Benchmark for Mo3Be (Pm-3n)

Density: calculated: PBE 8.7 g/cm³; r2SCAN+rVV10 8.85 g/cm³; r2SCAN 8.79 g/cm³ | expt.: 8.425 g/cm³ (X-ray density)